Computed values

formula; space group; case; functional; result
Mg2ZnO3; Cmc2_1, #36; -; r2SCAN meta-GGA; "shear modulus 47 GPa; Young's modulus 127 GPa"
SnXe7I8F56; C2/m, #12; -; r2SCAN+rVV10; "density 4.46 g/cm³; energy above competing phases 75 meV/atom; cohesive energy 2.34 eV/atom"
CrTi2O6; P-1; -; r2SCAN+U; "density 4.21 g/cm³; energy above competing phases 76 meV/atom"
Er3CuGe3; C2/m; (20-1) surface; r2SCAN meta-GGA; work function 2.89 eV
half-Heusler LiInGe (331) surface; -; -; r2SCAN+rVV10; surface energy 0.84 J/m2
RaV2O6; Pnma, #62; -; r2SCAN meta-GGA; energy of formation -2.77 eV/atom
NaSr2Pd; C2/m; -; r2SCAN meta-GGA; net moment 0.00 μB/atom
SbB15Se16; Cm; no spin; r2SCAN+D4; volume 17.3 Å³/atom